Computed values

The band of the bend of OH bonded to Hf and Si (the higher in wavenumber of 2 such; one mode per cell) at the reacting site after the step O-Hf(C5H5)(OH)2* + H2O → O-Hf(OH)3* + CpH (earlier: HfCp(NMe2)3 binds at O-H and loses NMe2 as HNMe2, then H2O replaces the grafted group's NMe2 with OH, releasing HNMe2 (twice)) on (101)-oriented alpha-cristobalite SiO2 with 4.9 Q3 Si-OH surface sites per nm² (cell area 1.6 nm²) was studied in r2SCAN+rVV10 (remark: the product may have lower forms), where its share of the named motion in the band equals 79 %.